r2SCAN gives an O self-interstitial in tribarium silicate [#140] an E_bind (single O interstitial) of 0.09 eV, an effective volume of one added oxygen atom of 11.7 Å³ and a ΔM_tot of the cell on adding one O atom of 0.00 Bohr magnetons.
r²SCAN+rVV10 gives GaZnSbTe [#25] a ρ_calc of 5.64 g/cm³, an energy relative to competing phases of 18 meV per atom and an E_coh per atom of 2.86 eV/atom.